DFT results

MgZrAuAg [F-43m] / r2SCAN+SOC / formation energy -0.43 eV per atom
In3AlN3Sb [Cm] / r²SCAN / formation energy -0.11 eV per atom